First-principles data

Within DFT-r2SCAN, an O atom (bonded to 1 In and 2 Ga; 3.16 Å from the defect) at an O vacancy holding one H (charge -1; as H on metal; the missing O was bonded to 3 Ga; nearest metals Ga at 1.9 Å, Ga at 2.1 Å, Ga at 2.2 Å, Ga at 3.2 Å and Ga at 3.3 Å) in a-In-Ga-O (cation ratio In:Ga = 1:5) (remark: not checked against measurements; a learned potential made the glass; metals trap two of the electrons, and in HSE06 such forms are almost never as stable as charge +1; without the cell's charged background, about 0.2 eV higher per unit of positive charge; with the core hole its sign may differ) is found to have an initial-state O 1s core-level shift (CLS) from the mean O binding energy in the defect-free film of -0.76 eV and a defect-induced initial-state shift in the O 1s binding energy of the same atom of 0.09 eV.